When a (0001)-oriented surface of IrPt3Sb8 in R-3, no. 148 (7.5 Å slab) is calculated with vdW-DF2 (remark: doubtful: it includes the strain energy of another functional's geometry), the surface energy is 0.78 J m⁻².
We ran MS-B86bl on the point defect C_i^{×} in ordered HfTa1.5Nb0.5C3 in P-1, no. 2 (24 atoms/cell) and found that its density of states N(E) averaged over approximately E_F ± 0.4 eV is 0.281 states/eV per atom.
When a (110)-oriented surface of Fr2Ni3Te4 in Fmmm, no. 69 (5.7 Å slab) is calculated with r²SCAN, the work function is 2.84 eV.
We ran LC-ωPBE on the point defect Ni_Mg in rock-salt magnesium selenide (site fraction 1/27) and found that its calculated max. energy gap near E_F is 7.078 eV, its calculated highest occupied to lowest unoccupied eigenvalue gap is 7.078 eV, its net magnetic moment of the simulation cell (spin only) is 2 Bohr magnetons and its largest atomic spin magnetic moment is 1.519 Bohr magnetons. In the lab, undoped MgSe (zinc blende, F-43m) shows a band gap of 4.05 eV (300 K).
When the point defect Rh_Cu^{×} (next to 12 Cu) in RhCu7 in Fm-3m, no. 225 (32 atoms/cell) is calculated with r²SCAN, the density of states N(E) averaged over approximately E_F ± 0.4 eV is 0.590 states/eV per atom.
When a (101)-oriented surface of Tl2SeBr6 in I4/m, no. 87 (11.8 Å slab) is calculated with r²SCAN, the ionization potential (IP) is 6.87 eV.
We ran PBEsol on Hf4IrAs in P4/mcc, no. 124 (remark: without LO-TO splitting) and found that its highest-frequency Γ mode without LO–TO splitting is 241 1/cm.
When a (10-10)-oriented surface of Zn3S2Te in P63mc, no. 186 (10.3 Å slab) is calculated with vdW-DF-cx, the conduction band minimum below the vacuum level is 3.89 eV.
We ran LDA on a (0001)-oriented slab of calcium metal (Ca) (around 13 angstroms thick, outermost calcium swapped out for lanthanum) and found that its density of states N(E) averaged over approximately E_F ± 0.2 eV is 2.488 states/eV per atom.
We ran r²SCAN on a (110)-oriented surface of IrNiCu2 in P4mm, no. 99 (5.5 Å slab) and found that its density of states N(E) averaged over approximately E_F ± 0.2 eV is 1.177 states/eV per atom.
When V2OF4 in P-1, no. 2 is calculated with r2SCAN+D3(BJ), the largest atomic spin magnetic moment is 1.597 Bohr magnetons.
We ran HSE06 on the point defect Sb_Te in AuCuTeSe3 in P21/m, no. 11 (site fraction 1/4) and found that its calculated max. energy gap near E_F is 0.224 eV and its calculated highest occupied to lowest unoccupied eigenvalue gap is 0.000 eV.